formula & symmetry & case & method & remark & result \\
\hline
monoclinic C28H14O6 & P21/c & - & r2SCANh & - & calculated minimum direct energy gap 1.126 eV \\
rhombohedral LuHfN2 & R-3m & - & PET-OMat-S (machine-learned potential) & - & GH 154.7 GPa; VRH Young's modulus 374.3 GPa; elastic stiffness c11 411.4 GPa; elastic stiffness c12 108.2 GPa; elastic stiffness c13 121.6 GPa; elastic stiffness c33 405.9 GPa \\
tetragonal ScZr4TiGe4 & P4/m & - & HSE & - & density of electronic states g(E) within roughly 0.2 eV on either side of the Fermi level 0.609 states/eV per atom; GH 81.89 GPa; VRH Young's modulus 203.3 GPa; elastic stiffness c11 225.1 GPa; elastic stiffness c12 90.99 GPa; elastic stiffness c13 81.19 GPa \\
rhombohedral Ba2SrCu3As3 & R32 & R32 chemical order, 58% hetero-pairs & HSE12s & doubtful & calculated band gap 0.44 eV \\